First-principles data

With PET-MAD-S 1.6 (machine-learned potential), we obtain for Pd10ScLaGe4 (C2/m, No. 12) a volume of 17.1 Å³ per atom.
Calculations on Mn4MoV5 (P4/mmm, No. 123) with PET-OMat-S (machine-learned potential) yield a volume of 12.4 Å³ per atom.
With MACE-MPA-0 (machine-learned potential), we obtain for Ge-site Cd in Y5Ge3 (P63/mcm, No. 193) (1 of 12 replaced) a substitution energy of 1.94 eV.
With hybrid DFT (HSE06), we obtain for neutral antisite Ni on the Cu sublattice in CuNiCoSi (F-43m, No. 216) (32 atoms per supercell, pure elements as reference) (remark: doubtful: it includes the strain energy of another functional's geometry) a defect formation energy of -0.41 eV.
Calculations on Rh-site Ni in Rh3Ca2P (R-3m, No. 166) (1 of 12 replaced) with hybrid DFT (HSE06) yield a substitution energy of 0.73 eV.
Calculations on O-site N (3-fold site) in AlLaGeO5 (C2/c, No. 15) (1 of 20 replaced) with r2SCAN+D3(BJ) yield a net spin moment of the cell of 1 μB and a largest spin moment on one atom of 0.661 μB.
Calculations on a TiNb3Hf2C6(100) slab (C2/m, No. 12) (14.3 Å thick film) with PET-OMat-S (machine-learned potential) yield a surface energy of 3.10 J/m².
Calculations on Sr2CuGa (R3m) with DFT (r2SCAN) yield a lattice constant a of 4.376 Å, a lattice constant c of 24.31 Å, a density of 3.812 g/cm³, a mean distance to the nearest neighbour of 2.886 Å and a shortest distance between two atoms of 2.526 Å.